First-principles data

BaFe4InO7 (P21) by r2SCAN+U → shortest Fe–O bond length 1.88 angstrom, shortest In–O bond length 2.16 angstrom, shortest Ba–O bond length 2.76 angstrom
ScRu5Ga4 (P4/mmm) by DFT-r2SCAN → shortest Ru–Ga bond length 2.58 angstrom, shortest Sc–Ru bond length 2.74 angstrom
La5BiS4 (C2/m) by r2SCAN+rVV10 → shortest La–S bond length 2.93 angstrom, shortest La–Bi bond length 3.16 angstrom
SrIrSn3 (I4mm) by DFT-r2SCAN → shortest Ir–Sn bond length 2.55 angstrom, shortest Sr–Sn bond length 3.52 angstrom